DFT results

* PtPdTe2Se2 (Pc): GGA-PBEsol lowest optical phonon at the zone centre (negative if imaginary) 53.71 cm⁻¹
* rhombohedral BaCaBiBr (R-3m, #166): GGA-PBEsol lowest optical phonon at the zone centre (negative if imaginary) 38.04 cm⁻¹
* Hf2TaSi2 (P4/mbm): PET-OMat-S (machine-learned potential) lowest optical phonon at the zone centre (negative if imaginary) 89.57 cm⁻¹
* Mg2Cd3S4Se (Imm2): GGA-PBEsol lowest optical phonon at the zone centre (negative if imaginary) 38.65 cm⁻¹
* tetragonal CuInSn (P42/mmc, #131): GGA-PBEsol lowest optical phonon at the zone centre (negative if imaginary) 65.16 cm⁻¹
* hexagonal MnCo3 (P-6m2, #187): r²SCAN (remark: doubtful) lowest optical phonon at the zone centre (negative if imaginary) 44.66 cm⁻¹
* orthorhombic TaW2Mo (Immm, #71): PET-OMat-S (machine-learned potential) lowest optical phonon at the zone centre (negative if imaginary) 146.3 cm⁻¹
* hexagonal MgHf4InN2 (P-6m2, #187): PET-OMat-S (machine-learned potential) lowest optical phonon at the zone centre (negative if imaginary) 39.69 cm⁻¹